Computed values

- low quartz (silicon(IV) oxide), complex formed by substitutional F on the O site and substitutional S on the O site (F_O–S_O), net magnetization 1 μB (q = 0), 0 μB (q = -1), metastable geometry for q = -1: HISS (remark: one charge is never the lowest (negative U); one vibration describes it poorly; such values missed their lab check) Huang Rhys factor (charge 0, from the geometry of charge -1) 130, effective phonon energy (charge 0, along the 0/-1 configuration coordinate) 20 meV, Huang Rhys factor (charge -1, from the geometry of charge 0) 58, effective phonon energy (charge -1, along the 0/-1 configuration coordinate) 26 meV, emission width at 0 K (electron capture at charge 0) 0.51 eV, emission width at 0 K (hole capture at charge -1) 0.65 eV